Computed values

| compound | symmetry | functional | mean distance from Lu to its 12 nearest neighbours [Å] |
|---|---|---|---|
| YLuAu₆ | Pmm2 | r²SCAN | 3.011 |